r²SCAN run on barium magnesium copper phosphide Ba3Mg2Cu2P4 (space group P-3m1) finished: rms thermal displacement of P atoms parallel to c at 298 K = 0.094 angstrom, P RMS displacement ⊥ c at 298 K = 0.085 angstrom
r²SCAN run on SrGe2P2 (space group P42mc) finished: rms thermal displacement of Sr atoms parallel to c at 298 K = 0.121 angstrom, Sr RMS displacement ⊥ c at 298 K = 0.126 angstrom, rms thermal displacement of Ge atoms parallel to c at 298 K = 0.090 angstrom, Ge RMS displacement ⊥ c at 298 K = 0.089 angstrom, rms thermal displacement of P atoms parallel to c at 298 K = 0.110 angstrom, P RMS displacement ⊥ c at 298 K = 0.096 angstrom
r²SCAN run on La-Pd-Al compound LaPd2Al3 (space group P6/mmm) finished: rms thermal displacement of La atoms parallel to c at 298 K = 0.081 angstrom, La RMS displacement ⊥ c at 298 K = 0.075 angstrom, rms thermal displacement of Pd atoms parallel to c at 298 K = 0.078 angstrom, Pd RMS displacement ⊥ c at 298 K = 0.094 angstrom, rms thermal displacement of Al atoms parallel to c at 298 K = 0.082 angstrom, Al RMS displacement ⊥ c at 298 K = 0.087 angstrom
r²SCAN run on zinc platinum oxide Zn2PtO4 (space group Imma) finished: root-mean-square displacement of oxygen atoms along a at 298 K = 0.077 angstrom, rms vibrational amplitude of O in the b direction at 298 K = 0.069 angstrom, rms thermal displacement of O atoms parallel to c at 298 K = 0.074 angstrom
r²SCAN+rVV10 run on Na6MnTe4 (space group P63mc) finished: rms thermal displacement of Na atoms parallel to c at 298 K = 0.201 angstrom, Na RMS displacement ⊥ c at 298 K = 0.181 angstrom, rms thermal displacement of Mn atoms parallel to c at 298 K = 0.148 angstrom, Mn RMS displacement ⊥ c at 298 K = 0.132 angstrom, rms thermal displacement of Te atoms parallel to c at 298 K = 0.161 angstrom, Te RMS displacement ⊥ c at 298 K = 0.143 angstrom
r²SCAN run on BaSi7N10 (space group Pc) finished: root-mean-square displacement of nitrogen atoms along a at 298 K = 0.068 angstrom, rms vibrational amplitude of N in the b direction at 298 K = 0.068 angstrom, rms thermal displacement of N atoms parallel to c at 298 K = 0.066 angstrom
r²SCAN run on Zr-V-Ru compound Zr2V3Ru (space group P6_3/mmc) finished: rms thermal displacement of Zr atoms parallel to c at 298 K = 0.068 angstrom, Zr RMS displacement ⊥ c at 298 K = 0.067 angstrom, rms thermal displacement of V atoms parallel to c at 298 K = 0.077 angstrom, V RMS displacement ⊥ c at 298 K = 0.071 angstrom, rms thermal displacement of Ru atoms parallel to c at 298 K = 0.065 angstrom, Ru RMS displacement ⊥ c at 298 K = 0.062 angstrom
r²SCAN run on strontium magnesium zinc fluoride SrMgZnF6 (space group P-31c) finished: rms thermal displacement of Sr atoms parallel to c at 298 K = 0.083 angstrom, Sr RMS displacement ⊥ c at 298 K = 0.104 angstrom, rms thermal displacement of Mg atoms parallel to c at 298 K = 0.106 angstrom, Mg RMS displacement ⊥ c at 298 K = 0.090 angstrom, rms thermal displacement of Zn atoms parallel to c at 298 K = 0.109 angstrom, Zn RMS displacement ⊥ c at 298 K = 0.089 angstrom
r²SCAN run on calcium iron silicide CaFe2Si2 (space group I4/mmm) finished: rms thermal displacement of Ca atoms parallel to c at 298 K = 0.083 angstrom, Ca RMS displacement ⊥ c at 298 K = 0.076 angstrom, rms thermal displacement of Fe atoms parallel to c at 298 K = 0.068 angstrom, Fe RMS displacement ⊥ c at 298 K = 0.075 angstrom, rms thermal displacement of Si atoms parallel to c at 298 K = 0.076 angstrom, Si RMS displacement ⊥ c at 298 K = 0.074 angstrom
r²SCAN run on sodium manganese titanium sulfide Na2MnTiS4 (space group P2/m) finished: root-mean-square displacement of titanium atoms along a at 298 K = 0.102 angstrom, rms vibrational amplitude of Ti in the b direction at 298 K = 0.093 angstrom, rms thermal displacement of Ti atoms parallel to c at 298 K = 0.112 angstrom, root-mean-square displacement of sulfur atoms along a at 298 K = 0.091 angstrom, rms vibrational amplitude of S in the b direction at 298 K = 0.090 angstrom, rms thermal displacement of S atoms parallel to c at 298 K = 0.092 angstrom
r²SCAN+rVV10 run on LiBa2AlS4 (space group P21/m) finished: root-mean-square displacement of aluminum atoms along a at 298 K = 0.089 angstrom, rms vibrational amplitude of Al in the b direction at 298 K = 0.096 angstrom, rms thermal displacement of Al atoms parallel to c at 298 K = 0.091 angstrom, root-mean-square displacement of sulfur atoms along a at 298 K = 0.105 angstrom, rms vibrational amplitude of S in the b direction at 298 K = 0.131 angstrom, rms thermal displacement of S atoms parallel to c at 298 K = 0.102 angstrom
r²SCAN+rVV10 run on BaSrVS4 (space group P21/m) finished: root-mean-square displacement of barium atoms along a at 298 K = 0.127 angstrom, rms vibrational amplitude of Ba in the b direction at 298 K = 0.123 angstrom, rms thermal displacement of Ba atoms parallel to c at 298 K = 0.099 angstrom, root-mean-square displacement of strontium atoms along a at 298 K = 0.115 angstrom, rms vibrational amplitude of Sr in the b direction at 298 K = 0.162 angstrom, rms thermal displacement of Sr atoms parallel to c at 298 K = 0.103 angstrom
r²SCAN+U run on SrLaMnTaO6 (space group Pc) finished: root-mean-square displacement of strontium atoms along a at 298 K = 0.083 angstrom, rms vibrational amplitude of Sr in the b direction at 298 K = 0.086 angstrom, rms thermal displacement of Sr atoms parallel to c at 298 K = 0.083 angstrom, root-mean-square displacement of lanthanum atoms along a at 298 K = 0.079 angstrom, rms vibrational amplitude of La in the b direction at 298 K = 0.080 angstrom, rms thermal displacement of La atoms parallel to c at 298 K = 0.079 angstrom
r²SCAN+rVV10 run on silver magnesium aluminum selenide AgMg2AlSe4 (space group I-42m) finished: rms thermal displacement of Ag atoms parallel to c at 298 K = 0.185 angstrom, Ag RMS displacement ⊥ c at 298 K = 0.164 angstrom, rms thermal displacement of Mg atoms parallel to c at 298 K = 0.130 angstrom, Mg RMS displacement ⊥ c at 298 K = 0.125 angstrom, rms thermal displacement of Al atoms parallel to c at 298 K = 0.107 angstrom, Al RMS displacement ⊥ c at 298 K = 0.110 angstrom
r²SCAN run on TlBS3 (space group P2_1/c) finished: root-mean-square displacement of thallium atoms along a at 298 K = 0.214 angstrom, rms vibrational amplitude of Tl in the b direction at 298 K = 0.224 angstrom, rms thermal displacement of Tl atoms parallel to c at 298 K = 0.203 angstrom, root-mean-square displacement of boron atoms along a at 298 K = 0.129 angstrom, rms vibrational amplitude of B in the b direction at 298 K = 0.132 angstrom, rms thermal displacement of B atoms parallel to c at 298 K = 0.103 angstrom
r²SCAN run on Mn4GaAl (space group P-1) finished: root-mean-square displacement of manganese atoms along a at 298 K = 0.083 angstrom, rms vibrational amplitude of Mn in the b direction at 298 K = 0.080 angstrom, rms thermal displacement of Mn atoms parallel to c at 298 K = 0.084 angstrom, root-mean-square displacement of gallium atoms along a at 298 K = 0.083 angstrom, rms vibrational amplitude of Ga in the b direction at 298 K = 0.085 angstrom, rms thermal displacement of Ga atoms parallel to c at 298 K = 0.086 angstrom